Calculated properties

ordered Sn0.75Si0.25O2 (Pmmm) | HSE | calculated Eg: 2.57 eV
ordered Mg0.5Zn0.5In2O4 (F-43m) | HSE06@PBE | calculated Eg: 3.14 eV
F2HNa3 (C2/m), uniaxial [100] strain of +1.6% | GGA-PBE | calculated Eg: 4.21 eV
NbRu3O8 (Cmmm) | revPBE | calculated Eg: 0.00 eV